Calculated properties

DFT-r2SCAN gives a Ga atom (bonded to 4 O; 3.88 Å from the defect) at an O vacancy (charge 0; the missing O was bonded to 3 Ga; nearest metals Ga at 1.5 Å, Ga at 1.5 Å, Ga at 3.4 Å, Ga at 3.7 Å and Ga at 3.7 Å) in amorphous In-Ga oxide (In:Ga = 1:5) (remark: such values missed their lab check; a learned potential made the glass; includes a lasting rearrangement of the glass) a quadrupole coupling C_Q of ⁷¹Ga of -20.2 MHz and a field-gradient asymmetry η of 0.74. LAK on r2SCAN geometries gives a Ga atom (bonded to 4 O; 3.25 Å from the defect) at an O vacancy holding one H (charge -1; as H on metal; the missing O was bonded to 2 In, 1 Ga and 1 Zn; nearest metals In at 1.8 Å, Zn at 1.9 Å, Ga at 2.3 Å, In at 2.6 Å and Zn at 3.0 Å) in a-InGaZnO4 (remark: such values missed their lab check; a learned potential made the glass; it may ionize in a larger cell; metals trap two of the electrons, and in HSE06 such forms are almost never as stable as charge +1) a quadrupole coupling C_Q of ⁷¹Ga of 19.7 MHz. r2SCAN with semicore states predicts that a Ga atom (bonded to 5 O at 1.84 to 2.07 Å) in amorphous In-Ga-O with In:Ga = 1:2 (melt-quench model no. 5, without defects) (remark: such values missed their lab check; a learned potential made the glass; the sign means little, as η is near 1) has a quadrupole coupling C_Q of ⁷¹Ga of -16.4 MHz. DFT-r2SCAN gives a Ga atom (bonded to 4 O; 3.74 Å from the defect) at an O vacancy with one H 4.1 Å away (charge -1; as H on metal; the missing O was bonded to 2 Ga and 1 Zn; the metals nearest to the vacant site are Zn at 1.3 Å, Ga at 1.4 Å, Ga at 2.5 Å, Ga at 3.3 Å and Ga at 3.7 Å) in amorphous Ga-Zn-O with Ga:Zn = 2:1 (remark: such values missed their lab check; a learned potential made the glass; metals trap two of the electrons; includes a lasting rearrangement of the glass) a quadrupole coupling C_Q of ⁷¹Ga of 16.1 MHz and a field-gradient asymmetry η of 0.70. r2SCAN with semicore states gives a Ga atom (bonded to 4 O at 1.82 to 1.86 Å) (the 3rd highest in coupling of 3 such) in amorphous multicomponent oxide with In, Ga and Zn cations in a mole ratio of 1:4:1 (melt-quench model no. 3, without defects) (remark: such values missed their lab check; a learned potential made the glass) a quadrupole coupling C_Q of ⁷¹Ga of -8.6 MHz. DFT-r2SCAN predicts that a Ga atom (bonded to 4 O; 2.37 Å from the defect) at interstitial H (charge -1; as a hydroxyl; nearest metals Ga at 2.4 Å, Zn at 2.6 Å, In at 3.0 Å, Ga at 3.1 Å and Ga at 3.5 Å) in amorphous multicomponent oxide with In, Ga and Zn cations in a mole ratio of 1:2:1 (remark: such values missed their lab check; a learned potential made the glass; it may ionize in a larger cell; metals trap two of the electrons, and in HSE06 such forms are almost never as stable as charge +1) has a quadrupole coupling C_Q of ⁷¹Ga of -13.4 MHz and a field-gradient asymmetry η of 0.36. LAK on r2SCAN geometries gives a Ga atom (neighbours O at 1.85, 1.85 and 1.92 Å; H at 1.54 Å; nearest metal In at 3.04 Å; 1.54 Å from the defect) at interstitial H (charge -1; as H on metal; nearest metals Ga at 1.5 Å, Ga at 2.6 Å, Ga at 2.9 Å, In at 2.9 Å and Ga at 3.0 Å) in amorphous In-Ga oxide (In:Ga = 1:1) (remark: such values missed their lab check; a learned potential made the glass; usually not the lowest form at this charge; includes a lasting rearrangement of the glass) a quadrupole coupling C_Q of ⁷¹Ga of -23.9 MHz and a field-gradient asymmetry η of 0.29. DFT-r2SCAN predicts that a Ga atom (bonded to 4 O; 3.26 Å from the defect) at an O vacancy holding one H (charge +1; as H on metal; the missing O was bonded to 4 In; nearest metals In at 2.0 Å, In at 2.2 Å, In at 2.2 Å, In at 2.3 Å and Ga at 3.3 Å) in amorphous multicomponent oxide with In, Ga and Zn cations in a mole ratio of 3:2:1 (remark: such values missed their lab check; a learned potential made the glass) has a quadrupole coupling C_Q of ⁷¹Ga of -18.6 MHz and a field-gradient asymmetry η of 0.89.